First-principles data

formula & symmetry & system & theory & tensile Cauchy stress σ at a strain of 1% [GPa] & tensile Cauchy stress σ at a strain of 2.5% [GPa] & tensile Cauchy stress σ at a strain of 5% [GPa] & tensile Cauchy stress σ at a strain of 6.2% [GPa] & tensile Cauchy stress σ at a strain of 7.5% [GPa] & tensile Cauchy stress σ at a strain of 8.8% [GPa] \\
\hline
CoSi2 & Fm-3m & fluorite-type structure, in tension along [111], other stresses relaxed & RPBE & 2.12 & 4.98 & 8.64 & 9.38 & 9.59 & 9.87 \\